formula; system; method; mean bond length from Ta to the ligand's alcohol O [Å]; ⟨r(Ta–O_carboxyl)⟩ [Å]; average Ta–OH bond length [Å]; mean Ta–O(H2O) bond length [Å]; number of hydrogen bonds accepted from the solute by outer-shell water molecules; H-bond count with outer waters (solute as acceptor)
aqueous [Ta(C3H4O3)(OH)3(H2O)]; "octahedral, singlet, ligand bound by 1 alcohol O and 1 carboxyl O; ligand, in any protonation state: L-lactate"; B3LYP-D4/C-PCM with 12 explicit outer waters; 1.978; 2.125; 1.925; 2.255; 5; 6